[DFT-r2SCAN] CaN₁₀Si₇ [Pc]: Si 3p orbital occupancy per atom = 1.1, band center ε_3p − E_VBM of occupied Si states = -4.95 eV, N 2p orbital occupancy per atom = 4.6, band center ε_2p − E_VBM of occupied N states = -3.48 eV
[DFT-r2SCAN] FeTiV₄ [C2/m]: maximum ρλ over the transport axes = 15.8 ×10⁻¹⁶ Ω m²
[DFT-r2SCAN] AlIrRh₆ [P4/mmm]: shortest Rh–Al bond length = 2.68 Å, shortest Rh–Ir bond length = 2.68 Å, nearest-neighbour Rh–Rh distance = 2.68 Å
[DFT-r2SCAN] As₃Li₃Mg₅Sn [R3m]: DOS effective mass m_d* of the conduction band = 0.67 m_e, effective conduction band density of states (300 K) = 1.4e+19 per cm³, energy of the next conduction band above the lowest one = 0.79 eV, hole effective mass m_h* = 0.47 m_e, hole density-of-states effective mass = 1.4 m_e, hole effective density of states (Nv) at 300 K = 4e+19 per cm³